Calculated properties

## MoPdPtRh (P4mm, no. 99)
r2SCAN meta-GGA results
number of electrons in occupied 4d states per Mo atom: 5.1
Mo 4d-band center vs. EF (occupied states): -3.16 eV
number of electrons in occupied 4d states per Rh atom: 8.2
Rh 4d-band center vs. EF (occupied states): -2.98 eV
number of electrons in occupied 4d states per Pd atom: 9.3
Pd 4d-band center vs. EF (occupied states): -2.70 eV

## Ag6Al2La (P4/mmm, no. 123)
r2SCAN meta-GGA results
second-order elastic constant C11: 124 GPa
second-order elastic constant C12: 47.0 GPa
second-order elastic constant C13: 84.8 GPa
second-order elastic constant C33: 107 GPa
second-order elastic constant C44: 49.8 GPa
second-order elastic constant C66: 17.5 GPa